{"compound": "InGa5Al2N8", "space_group": "I-4m2", "method": "PET-OMat-S (machine-learned potential)", "formation energy from the elements [eV/atom]": -0.6}
{"compound": "YSc2In2N5", "space_group": "Imm2", "method": "r2SCAN+D3(BJ)+SOC", "remark": "doubtful: it includes the strain energy of another functional's geometry", "formation energy from the elements [eV/atom]": -1.3}
{"compound": "GeSiO4", "space_group": "R-3m", "method": "SevenNet-0+D3(BJ) (machine-learned potential)", "formation energy from the elements [eV/atom]": -2.1}
{"compound": "CoFe2Pt4Ni5", "space_group": "Pmm2", "method": "r²SCAN", "remark": "doubtful: it includes the strain energy of another functional's geometry", "formation energy from the elements [eV/atom]": -0.2}
{"compound": "Ba2ZrSnO6", "space_group": "P4/mmm", "method": "GGA-PBE", "remark": "doubtful: it includes the strain energy of another functional's geometry", "formation energy from the elements [eV/atom]": -2.7}
{"compound": "PdIrGe", "space_group": "P6_3/mmc", "method": "LDA", "formation energy from the elements [eV/atom]": -0.1}
{"compound": "CsNa2", "space_group": "P63/mmc", "method": "GGA-PBE", "remark": "doubtful: it includes the strain energy of another functional's geometry", "formation energy from the elements [eV/atom]": 0.0}
{"compound": "zinc blende germanium carbide", "space_group": "F-43m", "method": "GGA-PBE", "remark": "doubtful: it includes the strain energy of another functional's geometry", "formation energy from the elements [eV/atom]": 0.4}
{"compound": "Sc2InGaO6", "space_group": "P-3m1", "method": "SevenNet-0 (machine-learned potential)", "formation energy from the elements [eV/atom]": -2.5}
{"compound": "Pt3Cu", "space_group": "P-6m2", "method": "PET-OMat-S (machine-learned potential)", "formation energy from the elements [eV/atom]": -0.1}
{"compound": "Mg3ZnO4", "space_group": "P4/mmm", "method": "optB86b-vdW", "formation energy from the elements [eV/atom]": -2.6}
{"compound": "MgZn2O3", "space_group": "Cmc2_1", "system": "Cmc21 ordering, 44% unlike pairs", "method": "PBE+D3(BJ)", "remark": "doubtful: it includes the strain energy of another functional's geometry", "formation energy from the elements [eV/atom]": -1.8}
{"compound": "W2Se3Te", "space_group": "C2/m", "method": "optB88-vdW", "formation energy from the elements [eV/atom]": -0.4}
{"compound": "Y2LuScO6", "space_group": "P-6m2", "method": "GGA-PBEsol", "formation energy from the elements [eV/atom]": -3.6}
{"compound": "Co2AgPd2Si5", "space_group": "P4mm", "method": "MACE-MPA-0 (machine-learned potential)", "remark": "doubtful: it relaxed to a cell whose proportions differ from the given one's by over 8%", "formation energy from the elements [eV/atom]": -0.2}
{"compound": "AlGa2N3", "space_group": "P3m1", "method": "PET-OMat-S (machine-learned potential)", "formation energy from the elements [eV/atom]": -0.8}